crystal	space group	case	method	remark	result
HgZn5S4Te2	R3, #146	Cl substituting for S (site 1 of 2), site fraction 1/8	DFT-PBEsol	doubtful: the moment doesn't fit the electron count, so bands are partly filled on this k-mesh	net spin moment of the cell 0.851 μB; largest spin moment on one atom 0.217 μB
CuSiO3	Pmma	Mg substituting for Si, 1 in 8	SCAN+rVV10	not the ground state	net spin moment of the cell 6 μB; largest spin moment on one atom 0.703 μB
ZrSn3Se8	P-1	Cr substituting for Sn (site 1 of 2), 1 in 6	DFT (LDA)	doubtful: the moment doesn't fit the electron count, so bands are partly filled on this k-mesh	net spin moment of the cell 2.585 μB; largest spin moment on one atom 2.911 μB
MnAu9Ag2	P4/mmm, #123	neutral Au antisite on the Ag site, 24-atom supercell	HSEsol	not the ground state	net spin moment of the cell 9.689 μB; largest spin moment on one atom 4.612 μB
Cs2AuBi	Cmcm, #63	neutral vacancy on the Bi sublattice, 32-atom supercell	rMS-RPBEl	doubtful	net spin moment of the cell 0.999 μB
WVO4	P-421m, #113	Nb substituting for W, 25% Nb doping	PBEsol+U	doubtful: the cells may be in different spin or electronic states, so their differences needn't come from the stated change	net spin moment of the cell 10.71 μB
ordered TiPtGe0.25Si0.75	R3m, #160	neutral vacancy on the Si sublattice (site 1 of 3), 36-atom supercell	r²SCANh	-	net spin moment of the cell 2 μB; largest spin moment on one atom 0.274 μB
orthorhombic SrZrO3	Pnma, #62	In substituting for Zr, site fraction 1/8	optB88-vdW	-	net spin moment of the cell 0.962 μB; largest spin moment on one atom 0.092 μB
alpha-Y2NCl3	-	O substituting for Cl (3-fold site), site fraction 1/12	DFT-PBEsol	-	net spin moment of the cell 1 μB; largest spin moment on one atom 0.389 μB
La2Se2HF	P-6m2, #187	neutral vacancy on the La sublattice (next to 3 F), 24-atom supercell	r²SCAN+D3(BJ)	doubtful: the moment doesn't fit the electron count, so bands are partly filled on this k-mesh	net spin moment of the cell 0.724 μB; largest spin moment on one atom 0.090 μB
MnHgC4N4S4	I-4, #82	As substituting for S, site fraction 1/8	DFT-r2SCAN	-	net spin moment of the cell 11 μB; largest spin moment on one atom 4.118 μB
WMoS3Se	P-6m2	Ti substituting for W (site 2 of 2), 1 in 6	HSE06+D3(BJ)	doubtful	net spin moment of the cell 0.500 μB; largest spin moment on one atom 0.149 μB
Zr3GeO8	I-42m, #121	Co substituting for Ge, site fraction 1/4	DFT-PBEsol	-	net spin moment of the cell 5 μB; largest spin moment on one atom 2.999 μB
ordered Mg0.5Zn1.5SnO4	C2/m, #12	neutral vacancy on the Zn sublattice (6-fold site), 28-atom supercell	mBEEF	-	net spin moment of the cell 2 μB; largest spin moment on one atom 0.229 μB
ordered W0.5Mo0.5SeTe	P3m1, #156	Bi substituting for Te (site 2 of 4), site fraction 1/12	DFT-r2SCAN	doubtful	net spin moment of the cell 0.243 μB; largest spin moment on one atom 0.036 μB
CoI3	C2/m	neutral H interstitial, 32-atom cell	r²SCAN+rVV10	-	net spin moment of the cell 1 μB; largest spin moment on one atom 0.904 μB